formula; symmetry; system; functional; remark; result
ZnTe; F-43m; H on Te's site, charge +1, H relaxed off the site, like an interstitial beside a vacancy, no free-carrier scattering, 1e20 defects/cm³; HSE06 (partly with r²SCAN force constants) + T-matrix and Boltzmann transport; "the same calculation in r2SCAN missed its lab check on dopants that give free carriers; the defect's scattering is probably a little low"; "k_L (T = 300 K, boundary scattering length 20 nm) 1.98 W/(m K); k_L (T = 300 K, boundary scattering length 100 nm) 3.30 W/(m K); k_L (T = 300 K, boundary scattering length 1000 nm) 5.28 W/(m K)"
zinc-blende Ge0.5Si0.5; -; substitutional Cd on the Si site, modeled as ordered, charge state q = -2, no phonon scattering by electrons or holes; r²SCAN + T-matrix and Boltzmann transport; "this method missed its lab check on dopants that give free carriers; the real, disordered material conducts heat much less well"; "k_L (300 K, defect conc. 1e17 cm⁻³) 126 W/(m K); lattice component of the thermal conductivity at room temperature with 1 × 10¹⁸ defects per cm³ 114 W/(m K); lattice thermal conductivity at room temperature for a defect concentration of 1 × 10¹⁹ cm⁻³ 82.6 W/(m K); phonon thermal conductivity at room temperature and a defect density of 1 × 10²⁰ cm⁻³ 40.3 W/(m K); κ_L at room temperature with 1 × 10²¹ defects/cm³ 15.0 W/(m K)"
InP (indium(III) phosphide); -; interstitial Pt atom, charge-neutral; PBEsol (partly with r²SCAN force constants) + T-matrix and Boltzmann transport; "the same calculation in r2SCAN missed its lab check; from a small supercell, whose images affect the defect strongly; rough, as an atom is too loosely held to be harmonic"; "k_L (300 K, defect conc. 1e17 cm⁻³) 50.5 W/(m K); lattice component of the thermal conductivity at room temperature with 1 × 10¹⁸ defects per cm³ 45.7 W/(m K); lattice thermal conductivity at room temperature for a defect concentration of 1 × 10¹⁹ cm⁻³ 28.7 W/(m K); phonon thermal conductivity at room temperature and a defect density of 1 × 10²⁰ cm⁻³ 10.9 W/(m K)"
Ge (germanium); -; interstitial Pt atom, charge state 0, 1×10²⁰ defects per cm³; PBEsol (partly with r²SCAN force constants) + T-matrix and Boltzmann transport; "the same calculation in r2SCAN missed its lab check; from a small supercell, whose images affect the defect strongly; the host's gap nearly or wholly closes in this functional; rough, as an atom is too loosely held to be harmonic; sensitive to a small gap between the defect's levels"; "k_L (T = 300 K, boundary scattering length 20 nm) 5.23 W/(m K); k_L (T = 300 K, boundary scattering length 100 nm) 8.82 W/(m K); k_L (T = 300 K, boundary scattering length 1000 nm) 12.7 W/(m K)"
wurtzite InN; P63mc; Si on In's site, charge +1, no free-carrier scattering, 1e20 defects/cm³, averaged over directions; PBEsol (partly with r²SCAN force constants) + T-matrix and Boltzmann transport; "the same calculation in r2SCAN missed its lab check on dopants that give free carriers; the defect's scattering is probably a little low; the host's gap nearly or wholly closes in this functional"; "k_L (T = 300 K, boundary scattering length 20 nm) 9.21 W/(m K); k_L (T = 300 K, boundary scattering length 100 nm) 19.6 W/(m K); k_L (T = 300 K, boundary scattering length 1000 nm) 37.0 W/(m K)"
beta-Ga2O3; C2/m; Pd on Ga's site, octahedral Ga site, charge +1, no free-carrier scattering, 1e20 defects/cm³, averaged over directions; HSE06 (partly with r²SCAN force constants) + T-matrix and Boltzmann transport; "the same calculation in r2SCAN missed its lab check on dopants that give free carriers; the defect's scattering is probably a little low"; phonon thermal conductivity at room temperature with defect-induced force-constant changes but no mass difference 15.4 W/(m K)
wurtzite ZnO; P63mc; Ce on Zn's site, charge +2, no free-carrier scattering, averaged over directions; r²SCAN + T-matrix and Boltzmann transport; "this method missed its lab check on dopants that give free carriers; the defect's scattering is probably a little low"; "k_L (300 K, defect conc. 1e17 cm⁻³) 47.9 W/(m K); lattice component of the thermal conductivity at room temperature with 1 × 10¹⁸ defects per cm³ 46.7 W/(m K); lattice thermal conductivity at room temperature for a defect concentration of 1 × 10¹⁹ cm⁻³ 39.7 W/(m K); phonon thermal conductivity at room temperature and a defect density of 1 × 10²⁰ cm⁻³ 22.4 W/(m K); κ_L at room temperature with 1 × 10²¹ defects/cm³ 7.28 W/(m K)"
ZnInGaO4 (indium gallium zinc oxide); R3m; substitutional Cr on the Zn site, ordered cell, 1 × 10²⁰ defects per cm³, each with charge +2 and 2 unpaired electrons, no phonon scattering by free carriers; PBEsol (partly with r²SCAN force constants) + T-matrix and Boltzmann transport; "the same calculation in r2SCAN missed its lab check on dopants that give free carriers; the defect's scattering is probably a little low; leaves out scattering by the defect's spin or reorientation; the real, disordered material conducts heat much less well"; c-axis lattice thermal conductivity κ_L at room temperature 14.8 W/(m K)
BN (boron nitride); F-43m; interstitial W atom, charge-neutral; PBEsol (partly with r²SCAN force constants) + T-matrix and Boltzmann transport; "the same calculation in r2SCAN missed its lab check; rough, as it's largely extrapolated to long waves; from a small supercell, whose images affect the defect strongly"; κ_L at room temperature with 1 × 10²¹ defects/cm³ 35.4 W/(m K)
AlSb (aluminum antimonide); -; substitutional S on the Sb site, +1 charge state, 1 × 10²⁰ defects per cm³, excluding phonon scattering by free carriers; r²SCAN + T-matrix and Boltzmann transport; "this method missed its lab check on dopants that give free carriers; the defect's scattering is probably a little low"; phonon thermal conductivity at room temperature with defect-induced force-constant changes but no mass difference 39.4 W/(m K)
rutile germania; P42/mnm; interstitial Al atom, +3 charge state, 1 × 10²⁰ defects per cm³, excluding phonon scattering by free carriers; HSE06 (partly with r²SCAN force constants) + T-matrix and Boltzmann transport; "the same calculation in r2SCAN missed its lab check on dopants that give free carriers; the defect's scattering is probably a little low"; "κ_L (⊥ c, 300 K) 24.6 W/(m K); c-axis lattice thermal conductivity κ_L at room temperature 46.1 W/(m K)"
beta-silicon nitride; P63/m; substitutional vanadium on the Si site, q = +1, defect density 1×10²⁰ cm⁻³, without phonon-carrier scattering, orientational average; PBEsol (partly with r²SCAN force constants) + T-matrix and Boltzmann transport; "the same calculation in r2SCAN missed its lab check on dopants that give free carriers; the defect's scattering is probably a little low; this method makes the pure crystal's conductivity far too high"; phonon thermal conductivity at room temperature with defect-induced force-constant changes but no mass difference 121 W/(m K)
ZnSe (zinc(II) selenide); -; substitutional Al on the Zn site, +1 charge state, 1 × 10²⁰ defects per cm³, excluding phonon scattering by free carriers; r²SCAN + T-matrix and Boltzmann transport; this method missed its lab check on dopants that give free carriers; lattice thermal conductivity κ_L at room temperature in the mass-only approximation for defect scattering 17.0 W/(m K)
4H-SiC; P63mc; Mo on Si's site, 4H polytype, quasi-cubic (k) Si site, charge +1, 1 unpaired electron, no free-carrier scattering, 1e20 defects/cm³, averaged over directions; PBEsol (partly with r²SCAN force constants) + T-matrix and Boltzmann transport; "the same calculation in r2SCAN missed its lab check on dopants that give free carriers; the defect's scattering is probably a little low; leaves out scattering by the defect's spin or reorientation; rough, as its electronic state depends on the k-points; the force constants are rough; sensitive to a small gap between the defect's levels"; phonon thermal conductivity at room temperature with defect-induced force-constant changes but no mass difference 233 W/(m K)
α-Al2O3; R-3c; interstitial Si, charge +2, no free-carrier scattering, averaged over directions; HSE06 (partly with r²SCAN force constants) + T-matrix and Boltzmann transport; "the same calculation in r2SCAN missed its lab check on dopants that give free carriers; the defect's scattering is probably a little low"; "k_L (300 K, defect conc. 1e17 cm⁻³) 37.3 W/(m K); lattice component of the thermal conductivity at room temperature with 1 × 10¹⁸ defects per cm³ 37.0 W/(m K); lattice thermal conductivity at room temperature for a defect concentration of 1 × 10¹⁹ cm⁻³ 34.8 W/(m K); phonon thermal conductivity at room temperature and a defect density of 1 × 10²⁰ cm⁻³ 24.4 W/(m K); κ_L at room temperature with 1 × 10²¹ defects/cm³ 11.3 W/(m K)"
MgO (magnesia); -; substitutional Ti on the Mg site, charge state +1, 1 unpaired electron, free-carrier scattering neglected, defect concentration 1 × 10²⁰ cm⁻³; r²SCAN + T-matrix and Boltzmann transport; "this method missed its lab check on dopants that give free carriers; leaves out scattering by the defect's spin or reorientation"; lattice thermal conductivity κ_L at room temperature in the mass-only approximation for defect scattering 48.3 W/(m K)
AlAs (aluminum arsenide); -; substitutional Ni on the Al site, neutral defect with 3 unpaired electrons, concentration 1 × 10²⁰ cm⁻³; r²SCAN + T-matrix and Boltzmann transport; "this method missed its lab check; leaves out scattering by the defect's spin or reorientation"; "lattice thermal conductivity κ_L at room temperature in the mass-only approximation for defect scattering 72.7 W/(m K); phonon thermal conductivity at room temperature with defect-induced force-constant changes but no mass difference 75.6 W/(m K)"
GaAs (gallium(III) arsenide); -; interstitial Mn atom, q = +2, 2S = 5, no scattering by free electrons or holes; PBEsol (partly with r²SCAN force constants) + T-matrix and Boltzmann transport; "the same calculation in r2SCAN missed its lab check on dopants that give free carriers; the defect's scattering is probably a little low; leaves out scattering by the defect's spin or reorientation"; "k_L (300 K, defect conc. 1e17 cm⁻³) 35.9 W/(m K); lattice component of the thermal conductivity at room temperature with 1 × 10¹⁸ defects per cm³ 35.8 W/(m K); lattice thermal conductivity at room temperature for a defect concentration of 1 × 10¹⁹ cm⁻³ 34.3 W/(m K); phonon thermal conductivity at room temperature and a defect density of 1 × 10²⁰ cm⁻³ 26.3 W/(m K); κ_L at room temperature with 1 × 10²¹ defects/cm³ 12.9 W/(m K)"
c-indium(III) oxide; -; substitutional Na on the In site, In site with C2 symmetry, charge state -2, free-carrier scattering neglected, defect concentration 1 × 10²⁰ cm⁻³; HSE06 (partly with r²SCAN force constants) + T-matrix and Boltzmann transport; "the same calculation in r2SCAN missed its lab check on dopants that give free carriers; the change in the bonds probably reaches beyond the atoms calculated"; lattice thermal conductivity κ_L at room temperature in the mass-only approximation for defect scattering 12.3 W/(m K)
zinc-blende aluminium phosphide; -; substitutional B on the P site, neutral defect with 2 unpaired electrons, concentration 1 × 10²⁰ cm⁻³; PBEsol (partly with r²SCAN force constants) + T-matrix and Boltzmann transport; "the same calculation in r2SCAN missed its lab check; leaves out scattering by the defect's spin or reorientation; rough, as its electronic state depends on the k-points"; "k_L (T = 300 K, boundary scattering length 20 nm) 8.76 W/(m K); k_L (T = 300 K, boundary scattering length 100 nm) 15.6 W/(m K); k_L (T = 300 K, boundary scattering length 1000 nm) 23.4 W/(m K)"
AlN (aluminum nitride); -; interstitial Ti atom, q = +2, S = 2/2, n_def = 1×10²⁰ cm⁻³, without phonon–carrier scattering, orientational average; HSE06 (partly with r²SCAN force constants) + T-matrix and Boltzmann transport; "the same calculation in r2SCAN missed its lab check on dopants that give free carriers; the defect's scattering is probably a little low; leaves out scattering by the defect's spin or reorientation"; lattice thermal conductivity at room temperature with defect scattering from force-constant changes only (defect mass neglected) 177 W/(m K)
GaN (gallium(III) nitride); -; substitutional Co on the Ga site, defects of charge +2, no scattering by free electrons or holes, mean over crystal directions; HSE06 (partly with r²SCAN force constants) + T-matrix and Boltzmann transport; "the same calculation in r2SCAN missed its lab check on dopants that give free carriers; the defect's scattering is probably a little low; the change in the bonds probably reaches beyond the atoms calculated; from a small supercell, whose images affect the defect strongly"; "k_L (300 K, defect conc. 1e17 cm⁻³) 238 W/(m K); lattice component of the thermal conductivity at room temperature with 1 × 10¹⁸ defects per cm³ 236 W/(m K); lattice thermal conductivity at room temperature for a defect concentration of 1 × 10¹⁹ cm⁻³ 220 W/(m K); phonon thermal conductivity at room temperature and a defect density of 1 × 10²⁰ cm⁻³ 160 W/(m K); κ_L at room temperature with 1 × 10²¹ defects/cm³ 88.2 W/(m K)"
C; Fd-3m; Re on C's site, charge +1, 2 unpaired electrons, no free-carrier scattering, 1e20 defects/cm³; PBEsol (partly with r²SCAN force constants) + T-matrix and Boltzmann transport; "the same calculation in r2SCAN missed its lab check on dopants that give free carriers; leaves out scattering by the defect's spin or reorientation; from a small supercell, whose images affect the defect strongly"; "lattice thermal conductivity κ_L at room temperature in the mass-only approximation for defect scattering 494 W/(m K); phonon thermal conductivity at room temperature with defect-induced force-constant changes but no mass difference 689 W/(m K)"
rutile stannic oxide; -; interstitial Ni atom, q = +2, S = 2/2, n_def = 1×10²⁰ cm⁻³, without phonon–carrier scattering, orientational average; PBEsol (partly with r²SCAN force constants) + T-matrix and Boltzmann transport; "the same calculation in r2SCAN missed its lab check on dopants that give free carriers; the defect's scattering is probably a little low; leaves out scattering by the defect's spin or reorientation"; lattice thermal conductivity at room temperature with defect scattering from force-constant changes only (defect mass neglected) 28.4 W/(m K)